Simulation summary

Rh(PF₃) adsorbed on Rh(111) with an P precoverage of 6.0 nm⁻², slab cell with a surface area of 1.01 nm²; rev-vdW-DF2; shortest Rh-P distance (adsorbate Rh, surface P) 2.28 angstrom; shortest Rh_ads–Rh_surf distance 2.74 angstrom; Rh-P bond length of the adsorbed species 2.18 angstrom; F-P bond length of the adsorbed species 1.58 angstrom